| crystal | case | method | remark | quadrupole coupling C_Q of ²H [MHz] | field-gradient asymmetry η |
|---|---|---|---|---|---|
| indium zinc oxide (amorphous, 1 In per 3 Zn) | H atom (neighbours Zn at 1.63 Å (which has 3 O), Zn at 1.73 Å (4 O); nearest O at 2.56 and 2.58 Å) at two interstitial H from a split H2 (charge 0; as one H on metal and a hydroxyl; the metals nearest to either H are Zn at 1.6 Å, Zn at 1.7 Å, Zn at 2.5 Å, Zn at 2.5 Å and In at 2.7 Å) | r²SCAN | such values missed their lab check, which had only other elements; a learned potential made the glass; includes a lasting rearrangement of the glass | 0.085 | 0.03 |
| gallium zinc oxide (amorphous, 5 Ga per 1 Zn) | H atom (neighbours Ga at 1.69 Å (which has 4 O), Zn at 1.74 Å (4 O); nearest O at 2.44 and 2.53 Å) at an O vacancy holding two H (charge 0; as two H on metals; the missing O was bonded to 3 Ga; nearest metals Ga at 1.8 Å, Ga at 2.1 Å, Ga at 2.2 Å, Ga at 3.1 Å and Zn at 3.4 Å) | LAK on r2SCAN geometries | such values missed their lab check, which had only other elements; a learned potential made the glass | 0.048 | 0.81 |
| indium gallium oxide (amorphous, 1 In per 2 Ga) | H atom (of a hydroxyl; nearest O at 1.008 and 1.63 Å; its O has Ga at 1.87 Å (which has 4 O), Ga at 2.20 Å (5 O), Ga at 2.31 Å (5 O)) at interstitial H (charge +1; as a hydroxyl; nearest metals Ga at 2.2 Å, Ga at 2.4 Å, Ga at 2.7 Å, Ga at 2.7 Å and Ga at 2.8 Å) | LAK on r2SCAN geometries | such values missed their lab check, which had only other elements; a learned potential made the glass; includes a lasting rearrangement of the glass | 0.172 | 0.12 |
| non-crystalline In–Ga–Zn oxide with [In]:[Ga]:[Zn] = 1:3:6 | H atom (of a hydroxyl; nearest O at 0.993 and 1.68 Å; its O has Zn at 1.96 Å (which has 4 O), In at 2.03 Å (4 O)) at interstitial H (charge +1; as a hydroxyl; nearest metals Zn at 2.5 Å, Ga at 2.7 Å, In at 2.8 Å, Zn at 3.0 Å and Zn at 3.1 Å) | HSE06 on r2SCAN geometries | such values missed their lab check, which had only other elements; a learned potential made the glass | 0.210 | 0.11 |
| indium zinc oxide (amorphous, 1 In per 5 Zn) | H atom (neighbours Zn at 1.68 Å (which has 3 O), In at 2.21 Å (5 O); nearest O at 2.59 and 2.86 Å) at an O vacancy holding one H (charge +1; as H on metal; the missing O was bonded to 2 In and 2 Zn; nearest metals Zn at 1.9 Å, In at 2.2 Å, In at 2.4 Å, Zn at 2.7 Å and Zn at 3.6 Å) | LAK on r2SCAN geometries | such values missed their lab check, which had only other elements; a learned potential made the glass | 0.051 | 0.31 |
| gallium zinc oxide (amorphous, 1 Ga per 5 Zn) | H atom (of a hydroxyl; nearest O at 0.970 and 2.14 Å; its O has Zn at 1.98 Å (which has 4 O), Ga at 2.04 Å (5 O)) at interstitial H (charge -1; as a hydroxyl; nearest metals Zn at 2.4 Å, Zn at 2.4 Å, Zn at 2.5 Å, Ga at 2.6 Å and Zn at 2.8 Å) | LAK on r2SCAN geometries | such values missed their lab check, which had only other elements; a learned potential made the glass; metals trap two of the electrons, and in HSE06 such forms are almost never as stable as charge +1 | 0.282 | 0.04 |
| non-crystalline In–Ga–Zn oxide with [In]:[Ga]:[Zn] = 1:4:1 | H atom (of a hydroxyl; nearest O at 0.989 and 1.63 Å; its O has Ga at 1.85 Å (which has 5 O), Zn at 1.94 Å (4 O)) at an O vacancy holding two H (charge +2; as one H on metal and a hydroxyl; the missing O was bonded to 3 Ga and 1 Zn; nearest metals Ga at 1.8 Å, Ga at 2.0 Å, Ga at 2.4 Å, Zn at 2.7 Å and Ga at 3.5 Å) | HSE06 on r2SCAN geometries | such values missed their lab check, which had only other elements; a learned potential made the glass | 0.211 | 0.09 |
| non-crystalline In–Ga–Zn oxide with [In]:[Ga]:[Zn] = 2:3:1 | H atom (of a hydroxyl; nearest O at 0.972 and 2.21 Å; its O has Ga at 2.01 Å (which has 5 O), In at 2.18 Å (6 O), In at 2.38 Å (6 O)) at interstitial H (charge +1; as a hydroxyl; nearest metals Ga at 2.5 Å, In at 2.6 Å, In at 2.8 Å, In at 2.8 Å and In at 3.1 Å) | r²SCAN | such values missed their lab check, which had only other elements; a learned potential made the glass | 0.276 | 0.09 |
| amorphous In-Ga oxide (In:Ga = 1:5) | H atom (of a hydroxyl; nearest O at 0.971 and 2.02 Å; its O has Ga at 1.88 Å (which has 5 O), Ga at 1.88 Å (4 O)) at interstitial H (charge +1; as a hydroxyl; nearest metals Ga at 2.4 Å, Ga at 2.5 Å, Ga at 2.7 Å, Ga at 2.7 Å and In at 3.5 Å) | r²SCAN | such values missed their lab check, which had only other elements; a learned potential made the glass; includes a lasting rearrangement of the glass | 0.275 | 0.08 |
| non-crystalline In–Ga–Zn oxide with [In]:[Ga]:[Zn] = 1:3:2 | H atom (of a hydroxyl; nearest O at 1.000 and 1.68 Å; its O has Ga at 1.96 Å (which has 3 O), Zn at 2.01 Å (5 O), Zn at 2.20 Å (4 O)) at an O vacancy holding two H (charge +2; as one H on metal and a hydroxyl; the missing O was bonded to 2 Ga and 2 Zn; nearest metals Zn at 1.5 Å, Ga at 1.9 Å, Zn at 2.2 Å, Ga at 2.3 Å and Ga at 3.3 Å) | r²SCAN | such values missed their lab check, which had only other elements; a learned potential made the glass | 0.196 | 0.07 |
| indium zinc oxide (amorphous, 5 In per 1 Zn) | H atom (neighbours In at 1.73 Å (which has 6 O), In at 2.19 Å (5 O); nearest O at 2.33 and 2.50 Å) at an O vacancy with one H 2.8 Å away (charge -1; as H on metal; the missing O was bonded to 3 In; the metals nearest to the vacant site are In at 1.5 Å, In at 1.9 Å, In at 2.3 Å, In at 2.8 Å and In at 3.4 Å) | r²SCAN | such values missed their lab check, which had only other elements; a learned potential made the glass; metals trap two of the electrons, and in HSE06 such forms are almost never as stable as charge +1 | 0.072 | 0.06 |
| non-crystalline In–Ga–Zn oxide with [In]:[Ga]:[Zn] = 2:1:3 | H atom (of a hydroxyl; nearest O at 0.988 and 2.54 Å; its O has Zn at 2.05 Å (which has 4 O), In at 2.16 Å (5 O), In at 2.51 Å (6 O); H at 1.59 Å) at two interstitial H from a split H2 (charge 0; as one H on metal and a hydroxyl; the metals nearest to either H are Zn at 1.7 Å, Zn at 1.8 Å, Zn at 2.2 Å, In at 2.6 Å and In at 2.8 Å) | LAK on r2SCAN geometries | such values missed their lab check, which had only other elements; a learned potential made the glass | 0.229 | 0.07 |